At the SevenNet-0 (machine-learned potential) level, rhombohedral Li2Hg2PSb (R3m) (remark: doubtful: it relaxed to a cell whose proportions differ from the given one's by over 8%) shows a G_VRH of 10.48 GPa, an aggregate Young's modulus Y (VRH) of 28.79 GPa, an elastic stiffness c11 of 49.12 GPa, an elastic stiffness c12 of 29.79 GPa, an elastic stiffness c13 of 31.88 GPa and an elastic stiffness c33 of 58.74 GPa.
According to DD-RSH-CAM+SOC, monoclinic Li3H3I2ClBr3 (Cm) has a theoretical E_g of 6.2 eV.
According to DFT-LDA, cubic Ba2LuPO6 (Fm-3m) has an electron effective mass of 0.41 m_0.
According to PET-OMat-S (machine-learned potential), MgSc2Pd3 (P4/mmm) (+2.4% uniaxial strain along [110]) has a total energy per atom referenced to zero strain of 3.010 meV atom⁻¹ and a uniaxial stress σ (positive in tension) of 2.280 GPa.